First-principles data

At the PBEsol level, Mn$_2$Mo$_3$Pt$_2$Ni$_3$ [P4/mmm] (under biaxial strain of -1% in the (110) plane) (remark: doubtful: a reported test of magnetic order or of stability may not show what is said of it) shows a largest single-site spin moment (m$_{max}$) of 3.276 μ_B.

According to r2SCAN, Gd$_2$S$_2$Te [P$\bar{3}$m1] (fixed Ac$_2$S$_2$Te cell) has a largest single-site spin moment (m$_{max}$) of 6.774 μ_B.

At the PBEsol level, CrNi3Al2 [Cmmm] (spins up-up-down) shows a largest single-site spin moment (m$_{max}$) of 2.496 μ_B, a N(E) within ~0.4 eV of E$_F$ of 0.787 states/eV per atom and a spin polarization near the Fermi level of 2.80 %.

According to HSE06, SrCuMn$_2$F$_8$ [Cmmm] (remark: doubtful) has a largest single-site spin moment (m$_{max}$) of 4.631 μ_B.

According to HSE06, NpNi$_2$Ge$_2$ [P4/mmm] (+1.5% uniaxial deformation along [001], cell otherwise fixed) has a largest single-site spin moment (m$_{max}$) of 3.277 μ_B.

At the LDA+U level, ErSeBr [Pmmn] (remark: not the ground state) shows a largest single-site spin moment (m$_{max}$) of 2.931 μ_B.

At the HSE06 level, Eu$_2$MgH$_6$ [P$\bar{3}$m1] shows a largest single-site spin moment (m$_{max}$) of 6.811 μ_B.

According to PBEsol, Cs2MnF2Br4 [I4/mmm] (on the lattice of Cs2MnF2Cl4) has a largest single-site spin moment (m$_{max}$) of 2.843 μ_B.

At the PBEsol level, RbMnVF$_6$ [P312] (fixed KMnVF$_6$ cell) shows a largest single-site spin moment (m$_{max}$) of 4.412 μ_B.

According to r2SCAN, a sheet of UNI has a largest single-site spin moment (m$_{max}$) of 1.627 μ_B.

According to HSE06, FeRh$_2$S$_4$ [P$\bar{1}$] (remark: doubtful: the run may have ended in a false, metastable or unconverged electronic or spin state) has a largest single-site spin moment (m$_{max}$) of 1.992 μ_B.

According to r2SCAN+rVV10, C$_6$H$_{16}$CoN$_{10}$O$_8$ [P$\bar{1}$] (under biaxial strain of +1.2% in the (001) plane) has a largest single-site spin moment (m$_{max}$) of 2.680 μ_B.